Calculated properties

compound & symmetry & theory & remark & static dielectric constant \\
\hline
Ga5AlAs6 & C222 & PBEsol & doubtful & 15 \\